According to r²SCAN+U shifted to the HSE06 gap, NiFeCrO4 (P21, No. 4) has a refractive index at long wavelengths of 2.17, an electronic permittivity of 4.73, a refractive index at 589 nm of 2.26, a birefringence at long wavelengths of 0.013, a birefringence at 589 nm of 0.021 and a Abbe number of 16. At the r²SCAN+rVV10 shifted to the HSE06 gap level, C22H18CuN10O14S4 (P-1, No. 2) shows a refractive index at long wavelengths of 1.89, an electronic permittivity of 3.56, a refractive index at 589 nm of 1.97, a birefringence at long wavelengths of 0.380, a birefringence at 589 nm of 0.454 and an onset of direct absorption at 1 per μm of 2.90 eV. According to r²SCAN shifted to the HSE06 gap, Na2Ru2O7 (C2/m, No. 12) has a refractive index at long wavelengths of 2.29, an electronic permittivity of 5.24, a refractive index at 589 nm of 2.70, a birefringence at long wavelengths of 0.615, a birefringence at 589 nm of 1.278 and an onset of direct absorption at 1 per μm of 2.35 eV. At the r²SCAN+rVV10 shifted to the HSE06 gap level, Rb4US5 (I4, No. 79) shows a refractive index at long wavelengths of 2.07, an electronic permittivity of 4.28, a refractive index at 589 nm of 2.25, a birefringence at long wavelengths of 0.126, a birefringence at 589 nm of 0.166 and an onset of direct absorption at 1 per μm of 2.53 eV. At the r²SCAN shifted to the HSE06 gap level, Ba2AcNbO6 (R-3, No. 148) shows a refractive index at long wavelengths of 2.04, an electronic permittivity of 4.16, a refractive index at 589 nm of 2.08, a birefringence at long wavelengths of 0.024, a birefringence at 589 nm of 0.026 and a Abbe number of 32. At the r²SCAN+U+rVV10 shifted to the HSE06 gap level, AgCoCl4 (P2/c, No. 13) shows a refractive index at long wavelengths of 2.34, an electronic permittivity of 5.46, a refractive index at 589 nm of 2.09, a birefringence at long wavelengths of 0.321, a birefringence at 589 nm of 0.581 and an onset of direct absorption at 1 per μm of 1.38 eV. At the r²SCAN+U shifted to the HSE06 gap level, norrishite (KLiMn2Si4O12) shows a refractive index at long wavelengths of 1.69, an electronic permittivity of 2.85, a refractive index at 589 nm of 1.71, a birefringence at long wavelengths of 0.132, a birefringence at 589 nm of 0.148 and a Abbe number of 43. Experiment gives it a refractive index of 1.785 (norrishite 1M, single crystal, at 589 nm, greatest principal value). According to r²SCAN+rVV10 shifted to the HSE06 gap, HgSiAsH (P3m1, No. 156) has a refractive index at long wavelengths of 2.80, an electronic permittivity of 7.82, a refractive index at 589 nm of 3.26, a birefringence at long wavelengths of 0.414, a birefringence at 589 nm of 0.676 and an onset of direct absorption at 1 per μm of 2.40 eV. At the r²SCAN shifted to the HSE06 gap level, BaSrAg2Se2F2 (P4mm, No. 99) shows a refractive index at long wavelengths of 2.30, an electronic permittivity of 5.27, a refractive index at 589 nm of 2.52, a birefringence at long wavelengths of 0.030, a birefringence at 589 nm of 0.157 and an onset of direct absorption at 1 per μm of 2.16 eV. At the r²SCAN shifted to the HSE06 gap level, Na5LuMo4O16 (I41/a, No. 88) shows a refractive index at long wavelengths of 1.92, an electronic permittivity of 3.67, a refractive index at 589 nm of 1.96, a birefringence at long wavelengths of 0.002, a birefringence at 589 nm of 0.003 and a Abbe number of 30. At the r²SCAN+rVV10 shifted to the HSE06 gap level, Bi14PdBr16 (P-1, No. 2) shows a refractive index at long wavelengths of 2.83, an electronic permittivity of 8.01, a refractive index at 589 nm of 3.33, a birefringence at long wavelengths of 0.149, a birefringence at 589 nm of 0.496 and an onset of direct absorption at 1 per μm of 1.67 eV. According to r²SCAN+U shifted to the HSE06 gap, Mn2Fe3Ti(PO4)6 (P1, No. 1) has a refractive index at long wavelengths of 1.95, an electronic permittivity of 3.82, a refractive index at 589 nm of 2.10, a birefringence at long wavelengths of 0.223, a birefringence at 589 nm of 0.455 and an onset of direct absorption at 1 per μm of 1.23 eV. At the r²SCAN+U shifted to the HSE06 gap level, CoFe2(PO4)3 (R-3c, No. 167) shows a refractive index at long wavelengths of 2.06, an electronic permittivity of 4.25, a refractive index at 589 nm of 2.43, a birefringence at long wavelengths of 0.070, a birefringence at 589 nm of 0.400 and an onset of direct absorption at 1 per μm of 1.80 eV. According to r²SCAN shifted to the HSE06 gap, CuCoZrS4 (Imma, No. 74) has a refractive index at long wavelengths of 3.69, an electronic permittivity of 13.6, a refractive index at 589 nm of 3.74, a birefringence at long wavelengths of 0.263, a birefringence at 589 nm of 0.403 and an onset of direct absorption at 1 per μm of 0.91 eV. At the r²SCAN shifted to the HSE06 gap level, AgPtRhO4 (Imma, No. 74) shows a refractive index at long wavelengths of 2.70, an electronic permittivity of 7.30, a refractive index at 589 nm of 3.03, a birefringence at long wavelengths of 0.058, a birefringence at 589 nm of 0.136 and an onset of direct absorption at 1 per μm of 2.40 eV. At the r²SCAN+rVV10 shifted to the HSE06 gap level, Cs2BaCd2S4 (C2/m, No. 12) shows a refractive index at long wavelengths of 2.09, an electronic permittivity of 4.37, a refractive index at 589 nm of 2.19, a birefringence at long wavelengths of 0.049, a birefringence at 589 nm of 0.054 and a Abbe number of 14.